AlN (aluminum nitride), aluminum-site platinum (PtAl), charge +1, spin 1, about C3v symmetry, nucleus: Al with 4 N at 1.88 to 1.94 Å, 3.22 Å from the atom with the most spin, mean of 3 alike
functional: hybrid DFT (HSE06)
²⁷Al CQ: 3.91 MHz
asymmetry parameter η: 0.84
local spin population from Voronoi analysis: 0.004 electrons
s-projected spin magnetization within the atom's PAW sphere: 0.001 electrons
atomic p spin population ρp (PAW sphere): 0.002 electrons
d-orbital spin population in the atom's PAW sphere: 0.001 electrons